First-principles data

| formula | case | theory | remark | result |
|---|---|---|---|---|
| ligand exchange [NbO(OH)3(H2O)2] + C5H8O2 → [NbO(C5H7O2)(OH)2(H2O)] + 2 H2O in water | ligand, in any protonation state: acetylacetonate | ωB97M-V/C-PCM//B3LYP-D4 with no outer waters | not checked against measurements, and ωB97M-V/SMD's mean absolute error on binding constants is 8.1 log units | log10 of the equilibrium constant at 25 °C 6.9 |
| aqueous equilibrium [CrO2Cl(OH)] + Cl⁻ + H2O + H⁺ ⇌ [CrO2Cl2(H2O)2] | - | ωB97M-V/C-PCM//B3LYP-D4 with no outer waters and a literature proton hydration energy | not checked against measurements, and ωB97M-V/SMD's mean absolute error on binding constants is 8.1 log units | log10 of the equilibrium constant at 25 °C -7.4 |
| the aqueous equilibrium [SiO(OH)3]⁻ + C4H6O5 ⇌ [Si(C4H4O5)(OH)3]⁻ + H2O | ligand, in any protonation state: L-malate | PBE0-D3(BJ)/SMD//B3LYP-D4 with 12 explicit outer waters | not checked against measurements, and ωB97M-V/SMD's mean absolute error on binding constants is 1.8 log units | log10 of the equilibrium constant at 25 °C 3.6 |
| C2H4O2 binding to [Zr(OH)2(H2O)6]²⁺ in water (giving [Zr(C2H3O2)(OH)(H2O)6]²⁺ + H2O) | ligand, in any protonation state: acetate | ωB97M-V/SMD//B3LYP-D4 with 12 explicit outer waters | not checked against measurements, and ωB97M-V/SMD's mean absolute error on binding constants is 1.8 log units | log10 of the equilibrium constant at 25 °C 0.9; standard Gibbs energy of reaction at 25 °C -5.3 kJ/mol |
| substitution step from [Sb(OH)3] + C5H8O2 to [Sb(C5H7O2)(OH)2] + H2O in water | ligand, in any protonation state: acetylacetonate | ωB97M-V/SMD//B3LYP-D4 with 12 explicit outer waters plus a DLPNO-CCSD(T) correction found without them | not checked against measurements, and ωB97M-V/SMD's mean absolute error on binding constants is 1.8 log units | log10 of the equilibrium constant at 25 °C -3.6 |
| aqueous equilibrium [TaO(OH)4(H2O)]⁻ + C4H6O6 ⇌ [Ta(C4H3O6)(OH)3]⁻ + 3 H2O | ligand, in any protonation state: L-tartrate | DLPNO-CCSD(T)/CBS//B3LYP-D4 plus ωB97M-V/SMD solvation with no outer waters | not checked against measurements, and ωB97M-V/SMD's mean absolute error on binding constants is 8.1 log units | log10 of the equilibrium constant at 25 °C 16.6 |
| the aqueous equilibrium [SiO(OH)3]⁻ + C2H4O2 ⇌ [Si(C2H3O2)(OH)4]⁻ | ligand, in any protonation state: acetate | DLPNO-CCSD(T)/CBS//B3LYP-D4 plus ωB97M-V/SMD solvation with no outer waters | not checked against measurements, and ωB97M-V/SMD's mean absolute error on binding constants is 8.1 log units | log10 of the equilibrium constant at 25 °C 0.7 |
| the aqueous equilibrium [SiO(H2SiO4)(OH)2]²⁻ + H4SiO4 ⇌ [SiO(H2SiO4)(H3SiO4)(OH)]²⁻ + H2O | ligand, in any protonation state: silicate | ωB97M-V/SMD//B3LYP-D4 with 12 explicit outer waters plus a DLPNO-CCSD(T) correction found without them | not checked against measurements, and ωB97M-V/SMD's mean absolute error on binding constants is 1.8 log units | log10 of the equilibrium constant at 25 °C 4.9 |
| substitution step from [MoO3(C2H3O2)(H2O)]⁻ to [MoO3(C2H3O2)(C2H4O2)]⁻ in water (C2H4O2 consumed, H2O released) | ligand, in any protonation state: acetate | ωB97M-V/SMD//B3LYP-D4 with 12 explicit outer waters | not checked against measurements, and ωB97M-V/SMD's mean absolute error on binding constants is 1.8 log units | log10 of the equilibrium constant at 25 °C -0.5; standard Gibbs energy of reaction at 25 °C 2.7 kJ/mol |
| substitution step from [Si(C3H3O4)(OH)3(H2O)] + C3H4O4 to [Si(C3H2O4)(C3H3O4)(OH)(H2O)2] + H2O in water | ligand, in any protonation state: malonate | ωB97M-V/SMD//B3LYP-D4 with 12 explicit outer waters | not checked against measurements, and ωB97M-V/SMD's mean absolute error on binding constants is 1.8 log units | log10 of the equilibrium constant at 25 °C -1.5; standard Gibbs energy of reaction at 25 °C 8.8 kJ/mol |
| ligand exchange [Sn(OH)4(H2O)2] + C2H5NO2 → [Sn(C2H4NO2)(OH)3(H2O)] + 2 H2O in water | ligand, in any protonation state: glycinate | PBE0-D3(BJ)/SMD//B3LYP-D4 with no outer waters | not checked against measurements, and ωB97M-V/SMD's mean absolute error on binding constants is 8.1 log units | log10 of the equilibrium constant at 25 °C 9.1 |
| [Hf(OH)6]²⁻ + H4SiO4 ⇌ [Hf(H3SiO4)(OH)5]²⁻ + H2O in water | ligand, in any protonation state: silicate | ωB97M-V/C-PCM//B3LYP-D4 with no outer waters | not checked against measurements, and ωB97M-V/SMD's mean absolute error on binding constants is 8.1 log units | log10 of the equilibrium constant at 25 °C 11.4 |
| the aqueous equilibrium [As(OH)3] + C3H4O4 ⇌ [As(C3H3O4)(OH)2] + H2O | ligand, in any protonation state: malonate | ωB97M-V/C-PCM//B3LYP-D4 with no outer waters | not checked against measurements, and ωB97M-V/SMD's mean absolute error on binding constants is 8.1 log units | log10 of the equilibrium constant at 25 °C -1.9 |
| the aqueous equilibrium [Zr(C2O4)(OH)2(H2O)3] + C2H2O4 ⇌ [Zr(C2O4)2(H2O)4] + H2O | ligand, in any protonation state: oxalate | PBE0-D3(BJ)/SMD//B3LYP-D4 with no outer waters | not checked against measurements, and ωB97M-V/SMD's mean absolute error on binding constants is 8.1 log units | log10 of the equilibrium constant at 25 °C 9.6 |
| substitution step from [Zr(OH)4(H2O)2] + HNO2 to [Zr(NO2)(OH)3(H2O)2] + H2O in water | ligand, in any protonation state: nitrite | PBE0-D3(BJ)/SMD//B3LYP-D4 with no outer waters | not checked against measurements, and ωB97M-V/SMD's mean absolute error on binding constants is 8.1 log units | log10 of the equilibrium constant at 25 °C 5.0 |
| solution-phase equilibrium C2H5NO2 + [Zr(OH)2(H2O)6]²⁺ ⇌ [Zr(C2H5NO2)(OH)2(H2O)4]²⁺ + 2 H2O (solvent: water) | ligand, in any protonation state: glycinate | ωB97M-V/SMD//B3LYP-D4 with 12 explicit outer waters | not checked against measurements, and ωB97M-V/SMD's mean absolute error on binding constants is 1.8 log units | log10 of the equilibrium constant at 25 °C 0.6; standard Gibbs energy of reaction at 25 °C -3.5 kJ/mol |
| proton-assisted ligand exchange of aqueous [PtCl2(OH)2(H2O)2] with Cl⁻ ([PtCl2(OH)2(H2O)2] + Cl⁻ + H⁺ ⇌ [PtCl3(OH)(H2O)2] + H2O) | - | ωB97M-V/C-PCM//B3LYP-D4 with no outer waters and a literature proton hydration energy | not checked against measurements, and ωB97M-V/SMD's mean absolute error on binding constants is 8.1 log units | log10 of the equilibrium constant at 25 °C 6.1 |
| substitution step from [Zr(OH)4(H2O)2] + C3H6O3 to [Zr(C3H4O3)(OH)2(H2O)3] + H2O in water | ligand, in any protonation state: L-lactate | ωB97M-V/SMD//B3LYP-D4 with no outer waters | not checked against measurements, and ωB97M-V/SMD's mean absolute error on binding constants is 8.1 log units | log10 of the equilibrium constant at 25 °C 5.7; standard Gibbs energy of reaction at 25 °C -32.4 kJ/mol |
| ligand exchange [B(OH)3] + C4H6O6 → [B(C4H4O6)(OH)] + 2 H2O in water | ligand, in any protonation state: L-tartrate | r²SCAN-D4/SMD//B3LYP-D4 with no outer waters | not checked against measurements, and ωB97M-V/SMD's mean absolute error on binding constants is 8.1 log units | log10 of the equilibrium constant at 25 °C -3.6 |
| [Hf(O2)(OH)4(H2O)]²⁻ + H2O2 ⇌ [Hf(HO2)(O2)(OH)3(H2O)]²⁻ + H2O in water | ligand, in any protonation state: peroxide | ωB97M-V/C-PCM//B3LYP-D4 with no outer waters | not checked against measurements, and ωB97M-V/SMD's mean absolute error on binding constants is 8.1 log units | log10 of the equilibrium constant at 25 °C 4.3 |
| substitution step from [B(OH)3] + H4SiO4 to [B(H3SiO4)(OH)2] + H2O in water | ligand, in any protonation state: silicate | DLPNO-CCSD(T)/CBS//B3LYP-D4 plus ωB97M-V/SMD solvation with no outer waters | not checked against measurements, and ωB97M-V/SMD's mean absolute error on binding constants is 8.1 log units | log10 of the equilibrium constant at 25 °C -1.4 |
| 1:1 complex formation in water (ReO2(O2)(OH)(H2O) + H2O2 ⇄ ReO3(HO2)(H2O2)(H2O)) | ligand, in any protonation state: peroxide | r²SCAN-D4/SMD//B3LYP-D4 with no outer waters | not checked against measurements, and ωB97M-V/SMD's mean absolute error on binding constants is 8.1 log units | log10 of the equilibrium constant at 25 °C -2.6 |
| the aqueous equilibrium [MoOF5]⁻ + HF ⇌ [MoF6(OH)]⁻ | - | PBE0-D3(BJ)/SMD//B3LYP-D4 with no outer waters | not checked against measurements, and ωB97M-V/SMD's mean absolute error on binding constants is 8.1 log units | log10 of the equilibrium constant at 25 °C -19.5 |
| proton-assisted ligand exchange of aqueous [PtCl(OH)3(H2O)2] with Cl⁻ ([PtCl(OH)3(H2O)2] + Cl⁻ + H⁺ ⇌ [PtCl2(OH)2(H2O)2] + H2O) | - | PBE0-D3(BJ)/SMD//B3LYP-D4 with no outer waters and a literature proton hydration energy | not checked against measurements, and ωB97M-V/SMD's mean absolute error on binding constants is 8.1 log units | log10 of the equilibrium constant at 25 °C 14.5 |
| TiO(SO4)(H2O)4(aq) + H⁺ + HSO4⁻ = Ti(SO4)2(H2O)4(aq) + H2O | ligand, in any protonation state: sulfate | ωB97M-V/SMD//B3LYP-D4 with 12 explicit outer waters | not checked against measurements, and ωB97M-V/SMD's mean absolute error on binding constants is 1.8 log units | log10 of the equilibrium constant at 25 °C -4.1; standard Gibbs energy of reaction at 25 °C 23.4 kJ/mol |
| proton-assisted ligand exchange of aqueous [GeCl3(OH)] with Cl⁻ ([GeCl3(OH)] + Cl⁻ + H⁺ ⇌ [GeCl4] + H2O) | - | DLPNO-CCSD(T)/CBS//B3LYP-D4 plus ωB97M-V/SMD solvation with no outer waters and a literature proton hydration energy | not checked against measurements, and ωB97M-V/SMD's mean absolute error on binding constants is 8.1 log units | log10 of the equilibrium constant at 25 °C 3.1 |
| the aqueous equilibrium [TiO(H2O)5]²⁺ + NH2OH ⇌ [Ti(NH2O)(OH)(H2O)4]²⁺ + H2O | ligand, in any protonation state: hydroxylamine | r²SCAN-D4/SMD//B3LYP-D4 with 12 explicit outer waters | not checked against measurements, and ωB97M-V/SMD's mean absolute error on binding constants is 1.8 log units | log10 of the equilibrium constant at 25 °C 8.6 |
| substitution step from [TeOF2(OH)3]⁻ to [TeOF3(OH)2]⁻ in water (HF consumed, H2O released) | - | r²SCAN-D4/SMD//B3LYP-D4 with 12 explicit outer waters | not checked against measurements, and ωB97M-V/SMD's mean absolute error on binding constants is 1.8 log units | log10 of the equilibrium constant at 25 °C 2.4 |
| the aqueous equilibrium [WOF3(H2O)2] + HF ⇌ [WF4(OH)(H2O)] + H2O | - | r²SCAN-D4/SMD//B3LYP-D4 with no outer waters | not checked against measurements, and ωB97M-V/SMD's mean absolute error on binding constants is 8.1 log units | log10 of the equilibrium constant at 25 °C -1.0 |
| aqueous equilibrium [Ti(OH)4(H2O)2] + H3P2O7⁻ + H⁺ ⇌ [TiO(H2P2O7)(H2O)3] + 2 H2O | ligand, in any protonation state: pyrophosphate | LC-ωPBE-D3(BJ)/SMD//B3LYP-D4 with no outer waters and a literature proton hydration energy | not checked against measurements, and ωB97M-V/SMD's mean absolute error on binding constants is 8.1 log units | log10 of the equilibrium constant at 25 °C 20.7 |
| the aqueous equilibrium [WO4]²⁻ + H2O2 ⇌ [WO3(O2)]²⁻ + H2O | ligand, in any protonation state: peroxide | LC-ωPBE-D3(BJ)/SMD//B3LYP-D4 with no outer waters | not checked against measurements, and ωB97M-V/SMD's mean absolute error on binding constants is 8.1 log units | log10 of the equilibrium constant at 25 °C 2.4 |
| association equilibrium [MoO4]²⁻ + HF ⇄ [MoO3F(OH)]²⁻ in aqueous medium | - | ωB97M-V/C-PCM//B3LYP-D4 with no outer waters | not checked against measurements, and ωB97M-V/SMD's mean absolute error on binding constants is 8.1 log units | log10 of the equilibrium constant at 25 °C 3.9 |